silicon-II
functional: revPBE
density of states within about 0.4 eV of the Fermi energy: 0.388 states/eV per atom